rVV10 gives Cd3LaZr2 (space group P4/mmm, tetragonal) a calculated band gap Eg of 0.00 eV.
DFT-PBEsol gives InAl3PSb3 (space group Pmm2, orthorhombic) (remark: without LO-TO splitting) an ω_max(Γ) of 364 cm^-1.
DFT-PBEsol predicts that La5PSb4 (space group I4/mmm, tetragonal) (+2.4% biaxial strain in the (001) plane) has a density of states N(E) averaged over approximately EF ± 0.2 eV of 0.125 states/eV per atom, a strain energy of 16.66 meV/atom and an average in-plane stress (tensile positive) of 3.276 GPa.
r²SCAN+D3(BJ) gives W2TiS5Te (space group Cm, monoclinic) (-0.5% biaxial strain in the (001) plane) a V/N of 19.7 Å3/atom.
PBE0 predicts that Na2BaBe2F8 (space group R-3m) (on the lattice of Na2SrBe2F8) has a calculated band gap Eg of 10.09 eV.
DFT (r2SCAN) predicts that Hg2PbSiP4 (space group I-4, tetragonal) has an incompressibility of 68 GPa.
rev-vdW-DF2 gives HfZr2Se6 (space group P-31c, trigonal) a calculated band gap Eg of 0.22 eV.
DFT-PBEsol gives VMo2Si3C6 (space group P3m1, trigonal) a V/N of 11.2 Å3/atom.
DFT (r2SCAN) gives Ba4SnGe3O12 (space group P1, triclinic) (-1% biaxial strain in the (001) plane) (remark: doubtful) a mh* (harmonic average over directions) of 3.015 mₑ.
DFT (r2SCAN) predicts that Co2PtAl4 (space group R-3m, rhombohedral) has an elastic modulus C33 of 287.0 GPa, an elastic modulus C44 of 96.01 GPa, a Poisson's ratio from the Hill-averaged bulk and shear moduli of 0.246, a longitudinal acoustic velocity (polycrystalline average) of 6.364 km/s, a vt (polycrystal) of 3.694 km/s and a θD from elastic constants of 513.5 K.
DFT-PBEsol gives Mn3Fe3Pt2Ni2 (space group P4mm, tetragonal) (at 6 GPa) a ΔV/V of -2.912 %.
PET-OMat-S (machine-learned potential) predicts that Mn5Sn2Si (space group Cmmm) has a θD from elastic constants of 345.4 K.
optB88-vdW predicts that C2N4O4S3 (space group C2/c) (at 3 GPa) has a mh* (harmonic average over directions) of 2.546 mₑ.
DFT (LDA) gives Ag2BiSbS2Cl4 (space group Amm2) an electron effective mass m* of 0.34 mₑ.
PET-OMat-S (machine-learned potential) predicts that Ag5In2 (space group P-1, triclinic) has a lowest zone-center optical phonon frequency (negative if imaginary) of 54.32 cm^-1.
DFT (r2SCAN) predicts that UCo2Ni2Pb (space group Imm2) (remark: doubtful: the average over energy may be far from the value at the Fermi level itself, and can even change the other way) has a density of states N(E) averaged over approximately EF ± 0.2 eV of 0.737 states/eV per atom.
evGW0@r²SCAN gives Fe2P2O7 (space group C2/m) (+1% uniaxial strain along [010], other dimensions held) (remark: doubtful: this method may have relaxed the cell to another structure than the given one) a calculated band gap Eg of 2.91 eV.
hybrid DFT (HSE06) gives RbYbBr3 (space group Pm-3m, cubic) (remark: 4f levels left out) a calculated Eg (direct) of 5.537 eV, a Hill shear modulus of 12.15 GPa, a Young's modulus (Voigt–Reuss–Hill average) of 30.94 GPa, an elastic modulus C11 of 52.38 GPa, an elastic modulus C12 of 7.87 GPa and an elastic modulus C44 of 7.91 GPa.
HSE06+D3 predicts that C3H5AuClN (space group P21/m, monoclinic) (at 2 GPa) has a longest C bond length in the first coordination shell of 1.152 Å and a ΔV/V of -13.25 %.
r²SCAN+D3(BJ) predicts that SnSSe (space group Pm, monoclinic) has a ΔE relative to the Pmn21 configuration of 4.876 meV/atom.
HLE17 predicts that AgAlGeO4 (space group I-4, tetragonal) (-1.2% biaxial strain in the (001) plane) has an electron effective mass m* of 0.63 mₑ.
DFT (r2SCAN) gives MgZrO3 (space group P4mm, tetragonal) an electron effective mass m* of 0.46 mₑ.
DFT (r2SCAN) gives SnTaO3 (space group C2) (-0.8% biaxial strain in the (100) plane) a unit-cell edge length a of 5.341 Å, a b of 9.112 Å, a unit-cell parameter c of 6.998 Å, a mass per unit volume of 6.953 g/cm³, an average nearest-neighbour interatomic distance of 2.029 Å and a shortest Ta–neighbor distance in the first coordination shell of 1.927 Å.
v2-sregTM predicts that Na6O2ClBr (space group Cmmm) has a calculated band gap Eg of 2.12 eV.